amorphous SiO2 with 4.1 Si-CH3 per nm², etch step (*O)3Si(CH3) + HF(g) + HF(g) → (*O)3SiF + CH4(g) + HF(g) (HF replacing CH3, with a second HF as the proton's relay), at the Si that starts bonded to O at 1.61, O at 1.64, O at 1.66 and C at 1.84 Å, whose 1.84 Å bond breaks, 1.45 nm² cell; transition-state theory on HSE06-D3(BJ)//r2SCAN+rVV10 with a ωB97M-V cluster correction (remark: r2SCAN+rVV10 missed its lab check on barriers; a higher saddle may lie on the way; may include the release of crowding strain; one patch of a glass that a learned potential made; one site of one small amorphous model); log10 of the rate constant of crossing the barrier in s⁻¹ (from the adsorbed state, 25 °C): -30.1; log10 of the rate constant of crossing the barrier in s⁻¹ (from the adsorbed state, 250 °C): -12.4; log10 of the rate constant of crossing the barrier in s⁻¹ (from the adsorbed state, 600 °C): -3.1
amorphous Ga-Zn oxide (Ga:Zn = 5:1), Ga atom (neighbours O at 1.82, 1.85, 1.92, 1.98 and 2.20 Å; nearest metal Ga at 2.73 Å; 3.27 Å from the defect) at an O vacancy holding one H (charge 0; as H on metal; the missing O was bonded to 2 Ga and 2 Zn; nearest metals Zn at 1.8 Å, Ga at 1.9 Å, Zn at 2.2 Å, Ga at 2.3 Å and Ga at 3.2 Å); HSE06 on r2SCAN geometries (remark: not checked against measurements; a learned potential made the glass; this method's Ga and In couplings were 30 to 70% too small in two measured radicals; the isotropic part lacks core polarization; this form is never the stable one in HSE06); isotropic ⁶⁹Ga hyperfine coupling: -41.4 MHz; principal ⁶⁹Ga hyperfine value (smallest in size): -40.3 MHz; principal ⁶⁹Ga hyperfine value (middle in size): -41.0 MHz; principal ⁶⁹Ga hyperfine value (largest in size): -42.8 MHz
free-standing (100) slab of polar orthorhombic (Pca21) HfO2 with 6 cation layers, polar axis: c, surface substitution: one O by 2 F, substitutions per face: 1, cell area: 25 Å²; r2SCAN+rVV10 (remark: not checked against measurements); mean bond length of F bound to 2 cations (at the surface): 2.11 Å; mean Bader charge of F bound to 2 cations (at the surface): -0.75 e; mean bond length of O bound to 2 cations (at the surface): 1.95 Å; mean Bader charge of O bound to 2 cations (at the surface): -1.17 e; mean bond length of O bound to 3 cations (at the surface): 2.12 Å; mean Bader charge of O bound to 3 cations (at the surface): -1.34 e
IGZO (P2/m, monoclinic), Hf-O pair (Hf_In–O_i), Ga and Zn ordered in rows, charge +1, C1 but nearly Cs symmetry, local vibrational mode: the only one, mainly a stretch of O-O; HSE06 at r2SCAN's lattice (remark: its lab check passed, but had no case like this); harmonic wavenumber: 1070 cm-1
H-terminated Si(100)-(2×1) (one H per dimer atom), Sn atom (in C6H18N3Sn; bonded to 3 N, and to Si of the surface) of the adsorbed product of the step Si-H* + Sn(NMe2)4 → Si-Sn(NMe2)3* + HNMe2, surface coverage 0.85 nm⁻²; HSE06 ΔSCF on r2SCAN+rVV10 geometries (remark: not checked against measurements; the product may have lower forms); core-level Sn 3d5/2 binding-energy shift (relative to Sn bonded to 4 N in gaseous Sn(NMe2)4): -1.35 eV
Al(CH3)2Cl + AlH3 → AlH(CH3)2 + AlH2Cl (gas-phase ligand exchange); collision-limit rate theory on CCSD(T)//ωB97X-D3(BJ) (remark: not checked against measurements; no saddle was found, and the real rate may be far lower; the pair may be trapped as a complex); log10 of an upper bound on the rate constant in cm³ molecule⁻¹ s⁻¹ (100 °C, high-pressure limit): -10.0; log10 of an upper bound on the rate constant in cm³ molecule⁻¹ s⁻¹ (200 °C, high-pressure limit): -9.8; log10 of an upper bound on the rate constant in cm³ molecule⁻¹ s⁻¹ (300 °C, high-pressure limit): -9.6; log10 of an upper bound on the rate constant in cm³ molecule⁻¹ s⁻¹ (400 °C, high-pressure limit): -9.5
free-standing h-BN monolayer with one B vacancy, the 3 atoms bordering it swapped for O, plus one Ag adatom; HSE06+rVV10 on r2SCAN+rVV10 geometries (remark: not checked against measurements); barrier to pass through the sheet from where it lands: 3.91 eV
a shorted capacitor of wurtzite Al0.67Sc0.33N (0001) between Pt(111) electrodes, 8 cation planes thick, ordered alloy with zigzag chains of the rarer cation, fcc Pt strained to fit the film, abrupt single-domain model, with 1/3 H added for each outermost cation at its top interface, polarized away from the top interface, at the interface that the polarization points away from; r2SCAN+rVV10 (remark: not checked against measurements); areal density of contacts from the film's Al to the electrode's Pt: 7.2 per nm²; shortest length of contacts from the film's Al to the electrode's Pt: 3.04 Å; mean length of contacts from the film's Al to the electrode's Pt: 3.05 Å
CH2C(C)CH2 adsorbed on Ru(10-11); rev-vdW-DF2 (remark: this method missed its lab check); formation energy (against CH4(g) and H2(g)): 2.68 eV
RhCl2(a) → RhCl(a) + Cl(a) on the Rh(111) surface with a preadsorbed oxygen density of 9.9 atoms/nm², surface cell area 1.01 nm²; r2SCAN+rVV10//rev-vdW-DF2 (remark: the same calculation in rev-vdW-DF2 missed its lab check on clean surfaces' barriers; the layer rearranges into a higher form than its reference, and a lower one may exist; the barrier may be too high, as the path starts above the reactants' lowest state; the search may have missed a lower arrangement of the layer; no saddle, and the path may rise further; the slab's lower magnetic state isn't used); energy of the proposed path's top above the adsorbed reactant: 0.72 eV; energy of the proposed path's top above the separately adsorbed products: 0.08 eV
clean α-Al2O3(0001) slab, Si atom (in C2H6FSi; bonded to F and 2 C, and to O of the surface) of reacted SiMe3F (split into C2H6FSi (on Al and O) and CH3 (on Al)), surface coverage 0.73 nm⁻²; HSE06 ΔSCF on r2SCAN+rVV10 geometries (remark: not checked against measurements; other products may be lower); core-level Si 2p3/2 binding-energy shift (relative to Si bonded to F and 3 C in gaseous SiMe3F): 0.63 eV
interstitial C in the W(110) subsurface, C coverage of 1.8 atoms/nm², most favorable site 2.15 to 4.3 Å beneath the surface; RPBE on rescaled rev-vdW-DF2 geometries (remark: the same calculation in rev-vdW-DF2 missed its lab check on pure metals); absorption energy (C taken from gaseous CH4 minus 2 H2, negative if exothermic): 3.22 eV; energy relative to C on the surface: 2.07 eV
bare copper(111), reaction C11H19O2* + H2O → Hthd + OH* at a full inhibitor layer of 2,2,6,6-tetramethyl-3,5-heptanedione (enol) (bound by Hthd → C11H19O2* + ½ H2; 1.3 per nm²), A = 1.48 nm², P = 10 Pa; transition-state theory on rev-vdW-DF2//r2SCAN+rVV10 (remark: r2SCAN+rVV10 missed its lab check on layers' densities and losses); Arrhenius activation energy of desorption of the gaseous product (250 °C): 0.70 eV; log10 of the rate constant of desorption of the gaseous product in s⁻¹ (250 °C): 11.3; log10 of the reaction probability per collision (250 °C): -2.6
the aqueous cleavage of the Si-Si bond of Si(OH)3-SiH2OH (a cluster model of silicon) by OH⁻, 3 further explicit waters, etchant at 1 mol/L, associative path; ωB97M-V/SMD//B3LYP-D4 (remark: this method missed its lab check); gas-phase electronic part of the Gibbs energy barrier at 25 °C: 35.8 kJ/mol; continuum solvation part of the Gibbs energy barrier at 25 °C: 9.5 kJ/mol; zero-point part of the Gibbs energy barrier at 25 °C: -3.4 kJ/mol; thermal enthalpy part of the Gibbs energy barrier at 25 °C: -2.1 kJ/mol; entropic (-TΔS) part of the Gibbs energy barrier at 25 °C: 5.4 kJ/mol
thermal ALD of Mo on Mo(321) from MoO2Cl2, then Al(CH3)3, doses: 10 Pa for 2 s then 100 Pa for 10 s, with 5 s purges; a mean-field microkinetic model on rev-vdW-DF2 (worse than guessing on published processes) (remark: this model missed its lab check; every site acts as a step edge in the model; saturation is unsure, as dense layers rebuild the surface; no growth of Mo, with solid C favoured; that may be false, as this functional puts deposition too far uphill; not yet steady); net Mo growth per cycle (100 °C): 0.0069 atoms/nm²; net Mo growth per cycle (200 °C): 0.091 atoms/nm²
anatase TiO2 with 2 In for Ti and 1 O vacancy in 24 formula units, lowest arrangement found, stress-free, space group Pmm2, the ideal anatase cell's axes a ≤ b; PBEsol (remark: the same calculation in r2SCAN+rVV10 missed its lab check; the cell is polar, so this may be a frozen ferroelectric's response); soft-mode frequency along a: 55 cm-1; soft-mode frequency along b: 238 cm-1; soft-mode frequency along c: 289 cm-1; soft-mode share of the ionic permittivity along a: 0.31; soft-mode share of the ionic permittivity along b: 0.46; soft-mode share of the ionic permittivity along c: 0.14
O vacancy near the interface of amorphous SiO2 on rutile SnO2(101), 0.3 Å into the rutile SnO2 from interface 1, total charge +1, reaction: H in the O vacancy → the vacancy + H on a nearby anion; HSE06 (remark: one path at one site in one model; not checked against measurements); forward barrier: 0.90 eV; reverse barrier: 0.04 eV; reaction energy (final less initial state): 0.87 eV
the first intermediate in the aqueous cleavage of the Ga-As bond of Ga(OH)2(H2O)-AsH2 (a cluster model of GaAs) by H3PO4, 6 further explicit waters, etchant at 1 mol/L, a path on which the metal first binds the new group; at this point: with the bond whole and a new group other than water on the metal; B3LYP-D4/C-PCM; Ga-As distance (bond to the leaving group): 2.417 Å
zinc-blende boron phosphide (F-43m, cubic); PBEsol; distance from B to P (the 4 nearest P): 1.96 Å; stretching force constant between B and P (the 4 nearest P): 9.5 eV/Å²
hydroxylated m-ZrO2(-111) surface (4.5 bridging OH/nm²), reaction O-H* + HfCpCl3 → O-Hf(C5H5)Cl2* + HCl (HfCpCl3 = trichloro(cyclopentadienyl)hafnium), A = 1.33 nm², P = 10 Pa; transition-state theory on HSE06-D3(BJ)//r2SCAN+rVV10 (remark: r2SCAN+rVV10 missed its lab check on sticking probabilities; a higher saddle may lie on the way; an unconfirmed saddle; an upper limit; includes a rearrangement of the surface; with estimated vibrations); log10 of the net rate per site in s⁻¹, ignoring competing reactions (150 °C): -7.3; log10 of the net rate per site in s⁻¹, ignoring competing reactions (250 °C): -3.6; log10 of the net rate per site in s⁻¹, ignoring competing reactions (350 °C): -1.0; log10 of the net rate per site in s⁻¹, ignoring competing reactions (450 °C): 0.8
aqueous cleavage of the Si-O bond of Si(OH)2-O in the ring Si(OH)2O(Si(OH)2O)2 (a cluster model of strained SiO2) by water (helped by H3PO4), extra explicit waters: 3, etchant: 1 M, mechanism: direct (no adduct), path: alternative to the lowest found; PBE0-D3(BJ)/SMD//B3LYP-D4 (remark: this method missed its lab check); Gibbs energy barrier at 25 °C (largest rise from the reactants or any minimum reached first): 81.9 kJ/mol
gaseous YCl2(NCO); PBE0-D3(BJ); dipole moment: 0.60 D; HOMO energy: -8.71 eV; computed HOMO-LUMO gap: 5.92 eV; zero-point energy: 39.3 kJ/mol; standard entropy at 298 K: 386 J/(mol K); harmonic wavenumber of the strongest infrared band: 2328 cm-1
wurtzite-structure (B4) CoO(0001) with 5.7 bridging OH per nm², standing in for the native oxide of cobalt, bis(ethylcyclopentadienyl)ruthenium adsorbed on a full inhibitor layer of acetic acid (bound by AcOH + OH* → C2H3O2* + H2O; 5.7 per nm²), 1.40 nm² supercell; r2SCAN+rVV10 (remark: not checked against measurements); molecular adsorption energy (negative if bound): -0.65 eV
zinc selenide (F-43m, cubic), Shockley partial with its Burgers vector at 30° to the dislocation line, b = 1/6⟨112⟩, ξ ∥ ⟨110⟩, (111) glide plane, most favourable core geometry identified, periodic array of dipoles with cores spaced 19 Å; r²SCAN (remark: not checked against measurements); core energy (core radius b, mean of the Se and Zn cores): 0.147 eV/Å; line energy (core, elastic and stacking fault parts, mean of the Se and Zn cores): 0.310 eV/Å; prelogarithmic elastic factor: 0.084 eV/Å; excess volume per unit length (mean of the Se and Zn cores): 1.6 Å³/Å